Simulation summary

Q: What does r²SCAN give for AgCrSnS3 (Cmcm)?
A: The electric field gradient Vzz at Sn is -17.1 ×10²¹ V/m² and the asymmetry parameter of the electric field gradient at Sn is 0.00.

Q: What does r2SCAN+U give for Ba3Fe2GaO9 (P-3m1) (remark: metallic, and in good metals electrons carry most of the heat)?
A: The B/G is 1.68, the vl is 6.24 km/s, the transverse speed of sound is 3.60 km/s, the average acoustic velocity is 3.99 km/s, the ΘD is 513 K and the minimum lattice thermal conductivity is 1.4 W/(m·K).

Q: What does r²SCAN give for Li5CmO5 (C2/m)?
A: The worst-axis ρ0λ is 308 ×10⁻¹⁶ Ω m² and the transport spin polarisation is 100 %.

Task: estimate the r2SCAN+rVV10 result for LaY2Te4 (Cmcm).
Answer: La 5d PDOS at EF (states/eV/La atom) 0.54, La 4f PDOS at EF (states/eV/La atom) 0.31, Y 4d PDOS at EF (states/eV/Y atom) 0.77, Te 5s PDOS at EF (states/eV/Te atom) 0.004 and Te 5p PDOS at EF (states/eV/Te atom) 0.052